- Si in Fd$\bar{3}$m, no. 227, Zr on an interstitial site at the Frank sessile partial dislocation of interstitial type, Burgers vector 1/3⟨111⟩, line along ⟨110⟩, fault plane (111), core structure: 5/7 ring, with every atom fourfold, one defect per 15.4 Å of line: HSE06 on r2SCAN geometries (remark: not checked against measurements) equilibrium charge state q at the dislocation core for E$_{F}$ = E$_{VBM}$ + E$_{g}$/2 0.00 e, most stable charge state in the bulk with the Fermi level at mid-gap 1 e, core-site defect level (+1/0) above bulk E$_{v}$ 0.50 eV, ε(+3/+2) − E$_{VBM}$ in the bulk 0.01 eV, ε(+2/+1) − E$_{VBM}$ in the bulk 0.16 eV, ε(+1/0) − E$_{VBM}$ in the bulk 0.95 eV
- interstitial Ag in amorphous Ta$_{2}$O$_{5}$, electron chemical potential at midgap: DFT (r2SCAN) (remark: not checked against measurements; a learned potential made the glass) ground-state charge state 1 e